Computed values

Crystal, Space group, Case, Functional, Result
Pb4CGe3, P-4m2, +3% biaxial strain in the (001) plane, MACE-MPA-0 (machine-learned potential), lowest optical phonon at the zone centre (negative if imaginary) 30.91 cm⁻¹
AsBi2SbY4, "P2/m, no. 10", -, PET-MAD-S 1.6 (machine-learned potential), lowest optical phonon at the zone centre (negative if imaginary) 52.54 cm⁻¹
CrNb7, "Cmmm, no. 65", -, HSE06 hybrid DFT, lowest optical phonon at the zone centre (negative if imaginary) 87.18 cm⁻¹
C3Ga2Hf5, "R-3m, no. 166", -, DFT (PBEsol), lowest optical phonon at the zone centre (negative if imaginary) 47.81 cm⁻¹
AuAg4Sn, C2/m, -, HSE06 hybrid DFT, lowest optical phonon at the zone centre (negative if imaginary) 48.52 cm⁻¹
C3HfSn2, "P3m1, no. 156", -, MACE-MPA-0 (machine-learned potential), lowest optical phonon at the zone centre (negative if imaginary) 55.57 cm⁻¹
AsF8MgO2V, "Cm, no. 8", at the lattice parameters of MgNbVO2F8, r²SCAN+D3(BJ), lowest optical phonon at the zone centre (negative if imaginary) 56.02 cm⁻¹
AgAl3, "Pmmm, no. 47", -, BEEF-vdW, lowest optical phonon at the zone centre (negative if imaginary) 89.26 cm⁻¹
CrB-type CaSi, -, "uniaxial strain ∥ [100]: -3%, transverse dimensions constant", SevenNet-0 (machine-learned potential), lowest optical phonon at the zone centre (negative if imaginary) 130.5 cm⁻¹
SnSi3, P-4m2, -, r2SCAN meta-GGA, lowest optical phonon at the zone centre (negative if imaginary) 107.9 cm⁻¹; mean lattice thermal conductivity at 300 K 61.00 W/(m K); lattice thermal conductivity across the c axis at 300 K 67.31 W/(m K); lattice thermal conductivity along the c axis at 300 K 48.39 W/(m K); mean lattice thermal conductivity at 300 K with a single isotope of each element 68.32 W/(m K)
RhNiCuAl3, P4mm, -, r2SCAN meta-GGA, lowest optical phonon at the zone centre (negative if imaginary) 124.9 cm⁻¹
NiRh4, "I4/m, no. 87", under 2.5 GPa, HSE06 hybrid DFT, lowest optical phonon at the zone centre (negative if imaginary) 135.2 cm⁻¹
CdNa2O2, "I4/mmm, no. 139", -, PBEsol+D3, lowest optical phonon at the zone centre (negative if imaginary) 92.49 cm⁻¹
AlAsPSb, "Cc, no. 9", at the lattice parameters of TlAlPAs, DFT (PBEsol), lowest optical phonon at the zone centre (negative if imaginary) -25.03 cm⁻¹
Ca2Cl6Sr, "P-62m, no. 189", at the lattice parameters of Ca2SrBr6, vdW-DF2, lowest optical phonon at the zone centre (negative if imaginary) -109.5 cm⁻¹
AuTa4, "I4/m, no. 87", "+2% biaxial strain parallel to (110), zero out-of-plane strain", r2SCAN meta-GGA, lowest optical phonon at the zone centre (negative if imaginary) 88.64 cm⁻¹
HfO2, "P42/nmc, no. 137", "+3.6% shear, axes [001] and [110]", DFT-LDA, lowest optical phonon at the zone centre (negative if imaginary) 104.8 cm⁻¹
α-IrV, -, -1.5% uniaxial strain parallel to [100], r2SCAN meta-GGA, lowest optical phonon at the zone centre (negative if imaginary) 121.0 cm⁻¹
BMg3N3, "P63/mmc, no. 194", "(0001) biaxial strain, ε = +0.75%", DFT (PBEsol), lowest optical phonon at the zone centre (negative if imaginary) 48.57 cm⁻¹
Al4As2InP3, "R3m, no. 160", under 1.5 GPa, r2SCAN meta-GGA, lowest optical phonon at the zone centre (negative if imaginary) 49.72 cm⁻¹
Al2B2P3Sb, "R3m, no. 160", -, PET-OMAD-S (machine-learned potential), lowest optical phonon at the zone centre (negative if imaginary) 65.76 cm⁻¹
V2InN, R-3m, -, DFT (PBEsol), lowest optical phonon at the zone centre (negative if imaginary) 102.5 cm⁻¹; resistivity from phonons at 300 K (in the basal plane) 29.36 μΩ cm; resistivity from phonons at 300 K (along c) 29.53 μΩ cm; electron-phonon coupling constant λ 0.611; electrons' mean free path at 300 K 2.984 nm
La3O4I, P4/mmm, on the lattice of La3O4At, r2SCAN meta-GGA, lowest optical phonon at the zone centre (negative if imaginary) 32.75 cm⁻¹; mean electronic relative permittivity 4.268; long-wavelength refractive index (mean over directions) 2.066; birefringence (extraordinary less ordinary index) -0.144
CoFeGaHf, "F-43m, no. 216", -, HSE06 hybrid DFT, lowest optical phonon at the zone centre (negative if imaginary) 196.8 cm⁻¹